Computed values

InBiH6 in No. 123, Li_i× defect, 32-site supercell, all Δμ = 0 relative to the elemental phases | GGA-PBEsol | E_form -1.03 eV
AlB2-type TaB2 in P6/mmm, neutral B vacancy, under +0.75% of biaxial strain in the (0001) plane, 24-atom cell, B-rich | GGA-PBE | E_form -0.27 eV
MoTiS4 in No. 187, V_Mo× defect, 24-site supercell, all Δμ = 0 relative to the elemental phases | PBE+D3(BJ) | E_form 6.90 eV
Nb2Li16N8O in No. 148, N_i× defect, 27-site supercell, all Δμ = 0 relative to the elemental phases | GGA-PBEsol (remark: doubtful: it includes the strain energy of another functional's geometry) | E_form 1.52 eV
Mg4GeSiO8 in P3m1, neutral Mg vacancy (site 2 of 2), 28-atom cell, from the pure elements | GGA-PBE | E_form 9.89 eV
ordered W0.5Mo0.5S2 in No. 187, V_S× defect (next to 3 Mo), 24-site supercell, all Δμ = 0 relative to the elemental phases | vdW-DF-C09 (remark: doubtful: it includes the strain energy of another functional's geometry) | E_form 3.64 eV
ordered Sc0.25In0.25Al0.5N in No. 10, In_Al× defect (site 1 of 2), 32-site supercell, all Δμ = 0 relative to the elemental phases | MS2 (remark: doubtful: it includes the strain energy of another functional's geometry) | E_form 3.91 eV
CdPbTe2 in No. 166, Pb_i× defect, 28-site supercell, all Δμ = 0 relative to the elemental phases | optB86b-vdW (remark: doubtful: it includes the strain energy of another functional's geometry) | E_form 1.03 eV
InGaAl2N4 in Cm, neutral Ga-on-In antisite (site 1 of 2), 32-atom cell, from the pure elements | SevenNet-0 (machine-learned potential) | E_form -1.43 eV
fcc Ir, V_Ir× defect, 27-site supercell, all Δμ = 0 relative to the elemental phases | GGA-PBEsol (remark: doubtful: it includes the strain energy of another functional's geometry) | E_form 2.78 eV [expt.: Ir (Fm-3m): vacancy formation energy 1.97 eV]
WSSe, V_S× defect in a sheet, 36-site supercell, all Δμ = 0 relative to the elemental phases | GGA-PBE (remark: doubtful: it includes the strain energy of another functional's geometry) | E_form 2.86 eV
alpha-Zr in P63/mmc, neutral Zr vacancy, 36-atom cell, from the pure elements | MEAM (force field) | E_form 2.13 eV [expt.: Zr (β (bcc), Im-3m): vacancy formation energy 1.75 eV]
ordered NiAs0.5Sb0.5 in No. 187, V_Ni× defect, 32-site supercell, all Δμ = 0 relative to the elemental phases | GGA-PBEsol (remark: doubtful: it includes the strain energy of another functional's geometry) | E_form 0.67 eV
LiNa2N3O6 in No. 8, V_N× defect (2-fold site), 24-site supercell, all Δμ = 0 relative to the elemental phases | RPBE (remark: doubtful: it includes the strain energy of another functional's geometry) | E_form 1.08 eV
ordered Ga0.5Al0.5Sb in No. 6, V_Ga× defect (site 2 of 3), 24-site supercell, all Δμ = 0 relative to the elemental phases | LDA (remark: doubtful) | E_form 2.19 eV
CuAu-ordered Ga0.5Al0.5As, As_Ga× defect, 64-site supercell, all Δμ = 0 relative to the elemental phases | GGA-PBEsol (remark: doubtful: it includes the strain energy of another functional's geometry) | E_form 2.11 eV
Al2YLaO6 in No. 155, Al_La× defect, 40-site supercell, all Δμ = 0 relative to the elemental phases | GGA-PBE (remark: doubtful: it includes the strain energy of another functional's geometry) | E_form 4.17 eV
K2PO3F in No. 62, V_K× defect (8-fold site), 28-site supercell, all Δμ = 0 relative to the elemental phases | GGA-PBEsol (remark: doubtful) | E_form 4.67 eV
Pt2Al3 in P-3m1, neutral O interstitial, 30-atom cell, Pt-rich | SevenNet-0 (machine-learned potential) | E_form -0.97 eV
Al2PtRh in No. 123, Rh_Pt× defect, referenced to the elemental phases, 32 atoms per supercell, biaxial ε∥ = -2.25% in (001) | PET-OMat-S (machine-learned potential) | E_form -0.23 eV
GaSc2N3 in No. 164, Li_i× defect, -0.5% equibiaxial strain in (0001) ∥ cubic {111}, supercell size: 24 atoms, pure elemental reservoirs | GGA-PBEsol | E_form 2.28 eV
CoNiSi4 in R-3m, neutral Si-on-Ni antisite, 24-atom cell, from the pure elements | RPBE (remark: doubtful: it includes the strain energy of another functional's geometry) | E_form 3.25 eV
BAl3P2As2 in No. 156, P_Al× defect (next to 4 As), 32-site supercell, all Δμ = 0 relative to the elemental phases | r²SCAN (remark: doubtful) | E_form 2.78 eV
ordered InSe0.75S0.25 in No. 156, V_S× defect, 32-site supercell, all Δμ = 0 relative to the elemental phases | PBE+D3(BJ) | E_form 2.57 eV